Formula	Case	Functional	Remark	Result
clean Cu(111) surface	reaction Ru(EtCp)2 → C14H17Ru* + H* (by C-H scission; Ru(EtCp)2 = bis(ethylcyclopentadienyl)ruthenium) at a full inhibitor layer of ethanol (bound by EtOH → C2H5O* + ½ H2; 4.7 per nm²), less one molecule per cell,, 1.48 nm² of surface per supercell	r²SCAN+rVV10	an unconfirmed saddle; the inhibitors move aside, over an unknown barrier	reacting C–H bond distance at the saddle point 1.70 Å; reacting H–Cu bond distance at the saddle point 1.65 Å; reacting C–Cu bond distance at the saddle point 2.00 Å
bare Co(0001)	reaction CoCp2 → C10H9Co* + H* (by C-H scission; CoCp2 = bis(cyclopentadienyl)cobalt) at a full inhibitor layer of acetylacetone (enol) (bound by Hacac → C5H7O2* + ½ H2; 2.7 per nm²), 1.47 nm² cell	r²SCAN+rVV10	the inhibitors move aside, over an unknown barrier	reacting C–H bond distance at the saddle point 1.61 Å; reacting H–Co bond distance at the saddle point 1.52 Å; reacting C–Co bond distance at the saddle point 1.98 Å
clean W(110) surface	reaction Hf(NMe2)4 → C8H23HfN4* + H* (by C-H scission; Hf(NMe2)4 = tetrakis(dimethylamido)hafnium) at a full inhibitor layer of methoxytrimethylsilane (bound by SiMe3(OMe) → SiC4H11O* + ½ H2; 2.7 per nm²), 1.48 nm² of surface per supercell	r²SCAN+rVV10	an unconfirmed saddle	reacting C–H bond distance at the saddle point 1.69 Å; reacting H–W bond distance at the saddle point 1.97 Å; reacting C–W bond distance at the saddle point 3.17 Å
clean Ru(0001) surface	reaction Ru(tmm)(CO)3 → C7H5O3Ru* + H* (by C-H scission; Ru(tmm)(CO)3 = tricarbonyl(trimethylenemethane)ruthenium) at a full inhibitor layer of ethanethiol (bound by EtSH → C2H5S* + ½ H2; 6.3 per nm²), less one molecule per cell,, 1.57 nm² of surface per supercell	r²SCAN+rVV10	an unconfirmed saddle; the inhibitors move aside, over an unknown barrier	reacting C–H bond distance at the saddle point 1.71 Å; reacting H–Ru bond distance at the saddle point 1.63 Å; reacting C–Ru bond distance at the saddle point 2.18 Å